step from cyclo[C(C(C)(CH3))CHCC(C)CHCH]* and O* (initial state) to cyclo[C(C(C)(CH2))CHCC(C)CHCH]* and OH* (final state) on the Ru(10-11) facet; rev-vdW-DF2 (remark: not checked against measurements); reaction energy at infinite separation of the adsorbed species 0.64 eV